Computed values

Q: What does DFT (r2SCAN) give for HgMg17Si9 (#157)?
A: The volume is 21 Å³ per atom.

Task: estimate the r²SCAN+rVV10 result for PbSr3SeS3 (#221).
Answer: volume 28 Å³ per atom

Task: estimate the rev-vdW-DF2 result for Mg3B4 (#166).
Answer: volume 11 Å³ per atom

Task: estimate the DFT (r2SCAN) result for In2AgAsS2 (#115).
Answer: volume 26 Å³ per atom

Q: What does hybrid DFT (HSE06) give for InScAg2S4 (#74)?
A: The volume is 20 Å³ per atom.

Q: What does r²SCAN+rVV10 give for V6GeAs (#200)?
A: The volume is 13 Å³ per atom.

Task: estimate the r²SCAN+rVV10 result for LuSe2S (Cmcm).
Answer: volume 21 Å³ per atom

Q: What does DFT (r2SCAN) give for SrCuAl3 (I4mm)?
A: The volume is 20 Å³ per atom.

Task: estimate the r²SCAN+rVV10 result for ZnCuLuTe3 (#160).
Answer: volume 27 Å³ per atom

Q: What does DFT (r2SCAN) give for AuPd6Sb (#225)?
A: The volume is 16 Å³ per atom.